First-principles data

bilayer of H-WSTe (S-W-Te from the bottom) on MoSe2 midway between AbA BaB and AbA CbC stacking, stacking sequence read from the bottom up, capital letters denote anions, lattice-matched by strain by RPA@PBEsol on r2SCAN+rVV10 geometries (remark: not checked against measurements; sensitive to the layer spacing, which this method didn't relax) → relative stacking energy (AbA BaB set to zero) 17.11 meV per unit cell
a bilayer of MoSSe (Se-Mo-S from the bottom) on WSe2 midway between AbA BaB and AbA CbC stacking, sites lettered from the bottom, anions in capitals, strained to a common lattice by r2SCAN+rVV10 (remark: not checked against measurements) → relative stacking energy (AbA BaB set to zero) 23.47 meV per unit cell, d_int (distance between the layers' facing atomic planes) 3.420 Å, electrostatic potential offset between vacuum plateaus (top minus bottom) -755.1 mV